Compound  Symmetry  Method  Remark  Result  measured
Zn2SiO4  Fd-3m  hybrid DFT (HSE06)  -  calculated smallest direct gap 4.549 eV  Zn2SiO4 (willemite, R-3): band gap = 5.4 eV
ScZrSnC  P-3m1  PET-OMat-S (machine-learned potential)  -  lowest optical phonon at the zone centre (negative if imaginary) 59.73 cm⁻¹  -
TiNiAl2  No. 63  BEEF-vdW  -  volume 15 Å³ per atom  -
SrLa3Zn2  No. 123  DFT (r2SCAN)  -  formation energy -0.2 eV per atom  -
TaPdGe  No. 187  PBEsol+DMFT  -  calculated band gap 0.0 eV  -
CuSb2  Pnnm  PET-OMAD-S (machine-learned potential)  without LO-TO splitting  highest zone-center phonon 206 cm⁻¹  -
AlGeSb  P-3m1  PET-OMAD-S (machine-learned potential)  -  bulk modulus 49 GPa  -
CdIn2Te4  No. 87  PBEsol+D3(BJ)  -  calculated smallest direct gap 0.237 eV  CdIn2Te4 (I-4): smallest direct gap = 1.25 eV (293 K, unpolarized, optical absorption)